Q: What does transition-state theory on rev-vdW-DF2//r2SCAN+rVV10 give for the reaction PH2C(CH3)3(g) → PHC(CH3)3* + H* (dissociative adsorption) at neighbouring atoms of two dimers in one row (bare Si and bare Si) on clean Si(001)-(2×1) (2.36 nm² cell) (remark: r2SCAN+rVV10 missed its lab check on barriers; the path was followed in a higher electronic state)?
A: The log k (base 10, s⁻¹) referenced to the adsorbed state, T = 400 °C is 9.9, the log k (base 10, s⁻¹) referenced to the adsorbed state, T = 600 °C is 10.6, the log k (base 10, s⁻¹) referenced to the adsorbed state, T = 800 °C is 11.1 and the log k (base 10, s⁻¹) referenced to the adsorbed state, T = 1000 °C is 11.4.

Task: estimate the transition-state theory on r2SCAN+rVV10 result for the reaction H* + H* → H2(g) (recombinative desorption) at two neighbouring top atoms (C-H and C-H) on H-passivated 4H-SiC(000-1) (0.98 nm² cell) (remark: this method missed its lab check on barriers; a spin crossing wasn't calculated).
Answer: log10[k(1100 °C)/s⁻¹] -1.5, log10[k(1350 °C)/s⁻¹] 1.0 and log10[k(1600 °C)/s⁻¹] 2.8

Q: What does transition-state theory on ωB97M-V//r2SCAN+rVV10 with a CCSD(T) cluster correction give for the reaction O-H* + O-Si(SiCl3)Cl2* → (O)2Si(SiCl3)Cl* + HCl (later ligand exchange; following O-H* + Si2Cl6 → O-Si(SiCl3)Cl2* + HCl; the grafted Si is bonded to one O of the surface; SiCl3 = trichlorosilyl) on amorphous SiO2 surface bearing 4.1 OH groups per nm² (1.45 nm² cell) (remark: r2SCAN+rVV10 missed its lab check on barriers; may be largely strain; one patch of a glass that a learned potential made)?
A: The log10[k(100 °C)/s⁻¹] is -11.8, the log10[k(200 °C)/s⁻¹] is -6.8, the log10[k(300 °C)/s⁻¹] is -3.6 and the log10[k(400 °C)/s⁻¹] is -1.4.

Q: What does transition-state theory on r2SCAN+rVV10 give for the reaction Cl* + H* → HCl(g) (recombinative desorption) at the two atoms of one dimer (Ge-Cl and Ge-H) on otherwise clean Si(001)-2×1, with its top two layers of Ge (2.36 nm² cell) (remark: this method missed its lab check on barriers; the products lie above the transition state)?
A: The log10[k(400 °C)/s⁻¹] is 1.2, the log10[k(600 °C)/s⁻¹] is 4.0, the log10[k(800 °C)/s⁻¹] is 5.7 and the log10[k(1000 °C)/s⁻¹] is 6.9.